BaPt3Ag2 in P6/mmm
functional: HSEsol
density of states within about 0.2 eV of the Fermi level: 0.245 states/eV per atom

Al2AsSb in C222
functional: PBEsol
energy of formation: -0.3 eV per atom